With r2SCAN-D4//ωB97X-D3(BJ), we obtain for H-atom loss on electron ionization of gaseous FeH$_2$ (products: FeH⁺ + H + 2 e⁻) (remark: not checked against measurements) a thermochemical threshold energy at 0 K of 10.33 eV. With r2SCAN-D4//ωB97X-D3(BJ), we obtain for the gas-phase electron-impact dissociative ionization CuCl(NH$_3$) + e⁻ → Cl⁺ + Cu(NH$_3$) + 2e⁻ (remark: not checked against measurements) a thermochemical threshold energy at 0 K of 18.04 eV.